DFT results

| formula | case | method | remark | ⁷¹Ga C_Q [MHz] | η (EFG) |
|---|---|---|---|---|---|
| amorphous gallium-zinc oxide (5:1 Ga:Zn) | Ga atom (neighbours O at 1.82, 1.86, 1.88 and 1.92 Å; nearest metal Zn at 2.94 Å; 3.13 Å from the defect) at interstitial H (charge +1; as a hydroxyl; nearest metals Ga at 2.4 Å, Zn at 2.6 Å, Ga at 2.6 Å, Zn at 3.1 Å and Ga at 3.1 Å) | LAK on r2SCAN geometries | such values missed their lab check; a learned potential made the glass; includes a lasting rearrangement of the glass | -13.7 | 0.81 |